Simulation summary

Compound & Space group & Case & Method & Remark & Calculated gap between filled and empty levels [eV] \\
\hline
SiGe7 & P3m1 & In substituting for Si, 1 in 4 & AM05 & - & 0.000 \\
Sn$_2$SSe$_3$ & P2/m & P incorporated on the S sublattice, substituted fraction x = 1/4 & LDA & doubtful: the moment doesn't fit the electron count, so bands are partly filled on this k-mesh & 0.000 \\
GeBi$_3$SbTe$_7$ & P3m1 & As incorporated on the Te sublattice (site 7 of 7), doped with 14.3% arsenic & r²SCAN+rVV10 & - & 0.000 \\
Sb$_2$SeTe$_2$ & R3m & neutral Te antisite on the Sb site (next to 6 Te), supercell of 35 atoms & LDA & - & 0.000 \\
RuAl$_2$ & I4/mmm & Au incorporated on the Ru sublattice, substituted fraction x = 1/9 & PBE & doubtful: the moment doesn't fit the electron count, so bands are partly filled on this k-mesh & 0.000 \\
W$_9$Ga$_2$Si$_{16}$ & P1 & two dopants in close proximity & PBE & - & 0.000 \\
α-tungstia & P4/ncc & N incorporated on the O sublattice (next to 1 W), doped with 4.17% nitrogen & PBEsol & - & 0.000 \\
Ga$_4$Al$_2$As$_5$Sb & P3m1 & neutral As antisite on the Ga site (site 4 of 4), supercell of 36 atoms & PBE & - & 0.000 \\
CuPt-ordered InGaAs$_2$ & R3m & Sn incorporated on the In sublattice, 14.3% tin-substituted, +0.8% equibiaxial strain in (0001) ∥ cubic {111} & PBE & - & 0.000 \\
InAlSb$_2$ & Cm & neutral Sb-site vacancy (site 2 of 6), supercell of 36 atoms & HSE06 & doubtful: the step to a band edge, which was taken from another method's bands, may not hold here & 0.000 \\
TaNbSb2 & P1 & Ti substituting for Ta (site 3 of 4), 12.5% Ti & r2SCAN & - & 0.000 \\
SnGeSi$_{10}$ & P1 & neutral H interstitial, supercell of 24 atoms & PBEsol & - & 0.000 \\
Cd2AsCl & R3m & under +2.4% of biaxial strain in the (0001) plane (on the ordered crystal's own axes) & PBE+D3(BJ) & - & 0.000 \\
BiSb3Te6 & Cm & Si substituting for Sb (site 3 of 3), 1 in 9 & PBE+D3(BJ) & - & 0.000 \\
alpha-manganomanganic oxide & - & - & LDA & not the ground state & 0.000 \\
Ga$_5$AlN$_6$ & P3m1 & Si incorporated on the N sublattice (site 6 of 6), doped with 16.7% silicon & rSCAN & - & 0.000 \\
wurtzite InN & P63mc & neutral In interstitial, 36-atom cell & PBEsol & - & 0.000 \\
Ga$_6$P$_5$As & Cm & neutral Ga-site vacancy (site 3 of 6), supercell of 36 atoms & PBEsol & doubtful: the moment doesn't fit the electron count, so bands are partly filled on this k-mesh & 0.000 \\
K5Te3 & I4/m & neutral Li interstitial, 32-atom cell & PBE & - & 0.000 \\
Sn$_3$SSe$_3$Te$_2$ & - & As incorporated on the Se sublattice (site 3 of 3) in a sheet, doped with 16.7% arsenic & PBEsol & - & 0.000 \\
Hf3ZrSi4Se2S2 & Cm & neutral Hf vacancy (next to 4 S, 1 Se and 4 Si), 48-atom cell & PBE & - & 0.000 \\
Cd$_2$Hg$_2$S$_3$Se & R3m & - & PBE & - & 0.000 \\
BiSbSe$_2$Te & - & neutral Te-site vacancy (next to 4 Bi and 2 Sb) in a sheet, supercell of 20 atoms & PBEsol & - & 0.000 \\
SrPbHfTiO6 & I-4 & Ni substituting for Ti, 1 in 4 & PBE0 & - & 2.402 \\